Computed values

At the r2SCAN ΔSCF level, Na<sub>Zn</sub>-V<sub>S</sub> in cubic ZnS (charge +1, atom: Na with 3 S at 2.63 Å, part of the defect) (remark: such values missed their lab check, which had only other elements) shows a ΔE<sub>B</sub>(Na 1s) relative to Na_Zn (q = -1) of 2.48 eV, an initial-state Na 1s binding-energy shift with respect to the Na_Zn defect with charge -1 of 2.20 eV and a Na 1s XPS shift due to final-state effects (referenced to sodium substituting for zinc in the -1 charge state) of 0.28 eV.

At the HSE06 ΔSCF on r2SCAN geometries level, Na<sub>Zn</sub>-Li<sub>i</sub> in ZnO (charge 0, atom: Na with 4 O at 2.13 to 2.26 Å and 1 Li at 2.41 Å, part of the defect) (remark: such values missed their lab check, which had only other elements) shows a ΔE<sub>B</sub>(Na 1s) relative to Na_Zn (q = -1) of 0.84 eV.

At the HSE06 ΔSCF on r2SCAN geometries level, Na on Ca's site next to interstitial F in CaF2 (Fm-3m) (charge 0, atom: Na with 8 F at 2.18 to 2.81 Å, part of the defect) (remark: such values missed their lab check, which had only other elements) shows a ΔE<sub>B</sub>(Na 1s) relative to Na_Ca (q = -1) of 0.52 eV.